| crystal | space group | functional | Tc with μ* = 0.10 [K] | Tc with μ* = 0.16 [K] |
|---|---|---|---|---|
| Ag2YbSi2 | I4/mmm, no. 139 | r²SCAN | 0.00 | 0.00 |